r²SCAN predicts that orthorhombic La₃ZnN (space group Pnma) has a ρ(300 K) for 8 nm × 8 nm wire (r2SCAN, SOC-corrected where applicable) of 177.3 μΩ-cm, a r2SCAN Drude scattering time τ of electrons at room temperature, including any SOC correction of 12.5 fs, an electrical resistivity due to phonon scattering at 77 K in the Ziman approximation, using r2SCAN with any correction for spin-orbit interaction of 32.66 μΩ-cm, a r2SCAN plasma energy including any spin-orbit correction of 1.56 eV, a relative increase in electron-phonon resistivity with temperature at room temperature in r²SCAN (spin-orbit correction included, if any) of 0.350 % per K and a ρ_max/ρ_min over directions (r2SCAN, SOC-corrected where applicable) of 1.72.